Simulation summary

Sr5In2Ge in I4/mcm, #140
functional: r²SCAN
E_f: -0.46 eV/atom